Simulation summary

monoclinic Al11PdLa in C2/m, no. 12
functional: DFT-r2SCAN
nearest neighbours (Al–Al): 2.60 Å
nearest neighbours (Pd–Al): 2.60 Å
nearest neighbours (La–Al): 3.33 Å